Sr3Nb2O7 (space group I4/mmm), V substituting for Nb, 1 in 4 by optB88-vdW (remark: doubtful: it includes the strain energy of another functional's geometry) => substitution energy -0.2 eV
PRuS (space group P21/c), Se_S defect, substituted fraction x = 1/12 by DFT-r2SCAN => substitution energy 0.6 eV
C5Ta4Zr (space group I4/mmm), W_Ta defect (site 2 of 2), substituted fraction x = 1/20 by DFT-HSE06 (remark: doubtful: it includes the strain energy of another functional's geometry) => substitution energy 2.0 eV
Ag2AsO6V (space group P-1), Ge_As defect, substituted fraction x = 1/4 by r2SCAN+D3(BJ)-ATM (remark: doubtful: it includes the strain energy of another functional's geometry) => substitution energy 0.1 eV
enargite-type copper selenophosphate, Sn_P defect, substituted fraction x = 1/4 by PET-OMat-S (machine-learned potential) => substitution energy -0.9 eV
ordered AlP0.5Sb0.5 (space group I-42d), Se_Sb defect, substituted fraction x = 1/10 by DFT-HSE06 (remark: doubtful: it includes the strain energy of another functional's geometry) => substitution energy 0.0 eV
V (space group Im-3m), Na substituting for V, 1 in 32 by DFT-PBEsol => substitution energy 4.0 eV
LaIn2BiSe4 (space group P2/m), S substituting for Se (next to 2 Bi, 3 In and 1 La), 1 in 16 by r2SCAN-L (remark: doubtful: it includes the strain energy of another functional's geometry) => substitution energy -0.1 eV